N2 O3 Zr3 [Cmcm, No. 63]; HSE06; computed E_gap 4.08 eV